ordered Cd$_{0.5}$Zn$_{0.5}$Te (P$\bar{4}$m2, #115), under uniaxial strain of +1% in the [110] direction by DFT-PBEsol -> hole effective mass (harmonic mean over directions) 0.161 m_0, median energy of optical transitions 4.098 eV, E$_{strained}$ − E$_{unstrained}$ 0.272 meV/atom, σ$_{uniaxial}$ (tensile > 0) 0.320 GPa
WO3 (Pm-3m), at 5 GPa by DFT-HSE06 (remark: doubtful) -> hole effective mass (harmonic mean over directions) 1.559 m_0
Cu4InGaAl2S8 (Amm2), +1% uniaxial strain along [100] by DFT-PBEsol -> hole effective mass (harmonic mean over directions) 0.424 m_0, E$_{strained}$ − E$_{unstrained}$ 0.517 meV/atom, σ$_{uniaxial}$ (tensile > 0) 0.959 GPa
Al$_{3}$Ga$_{3}$P$_{4}$As$_{2}$ (P3m1, #156) by HLE17 -> hole effective mass (harmonic mean over directions) 0.308 m_0
PtHfSr$_{2}$O$_{6}$ (Fm$\bar{3}$m, #225) by mTASK (remark: doubtful) -> hole effective mass (harmonic mean over directions) 1.673 m_0
NbSeSH (R3m) by r²SCAN+D3(BJ) -> hole effective mass (harmonic mean over directions) 0.877 m_0
Pb2ScBiO6 (R-3), +1.5% uniaxial strain along [0001] by mBJ -> hole effective mass (harmonic mean over directions) 1.421 m_0
SrCaTi2N4 (P4mm) by WC -> hole effective mass (harmonic mean over directions) 0.353 m_0